First-principles data

Crystal, Functional, Remark, ΔE (surface-bond-breaking vs lowest-energy intact configuration) [eV]
"W_5 on the α-cristobalite SiO2(101) surface, surface F concentration 4.9 nm⁻²", r2SCAN+rVV10, "this method missed its lab check; reactions weren't searched for, so a lower one may exist", -1.89
"a 3-atom Ta cluster on bare Si(100), with buckled dimers (p(2×2))", r2SCAN+rVV10, "this method missed its lab check; reactions weren't searched for, so a lower one may exist", -0.42